Computed values

According to WC, Ti3In2 (space group R-3m, No. 166) has a volume of 18 Å^3/atom.
At the PBEsol level, RbKNaP (space group F-43m, No. 216) shows a volume of 28 Å^3/atom.
According to PBEsol, Nb3Mo4 (space group R-3m, No. 166) has a C33 of 312.6 GPa, a C44 of 117.9 GPa, a Hill-averaged Poisson ratio of 0.322, a longitudinal sound speed in the polycrystalline material of 6.142 km s⁻¹, a polycrystalline transverse sound velocity of 3.146 km s⁻¹ and an elastic Debye temperature θD of 414.8 K.
At the MACE-MPA-0 (machine-learned potential) level, CoAuIn3 (space group P3m1, No. 156) shows a lowest zone-centre optic mode frequency (negative when imaginary) of 65.65 cm⁻¹.
According to PET-OMat-S (machine-learned potential), Nb5Au (space group P4/mmm) has a volume of 18 Å^3/atom.
According to PBEsol, TiNbMoSi (space group P4mm, No. 99) has a ρ(300 K) of 33 micro-ohm cm.
At the LDA level, Ta2VCN2 (space group Ama2) (remark: doubtful: it includes the strain energy of another functional's geometry) shows an E_form of -1.2 eV/atom.
According to LDA, Cd2Ge (space group Fm-3m, No. 225) has an E_form of 0.1 eV/atom.
At the MS2 level, MnNiPdS6 (space group P312, No. 149) (remark: not the ground state) shows a largest local magnetic moment (spin contribution) of 2.814 Bohr magnetons.
According to PBEsol, Sr2H2BrI (space group P4mm) has a bulk modulus B of 29 GPa.
At the LC-ωPBE level, Cd3ZnS3Te (space group R3m, No. 160) shows a lowest zone-centre optic mode frequency (negative when imaginary) of 54.26 cm⁻¹.
At the PET-OMat-S (machine-learned potential) level, K2RbTlI4 (space group P2/m, No. 10) (remark: without LO-TO splitting) shows an ω_max(Γ) of 106 cm⁻¹.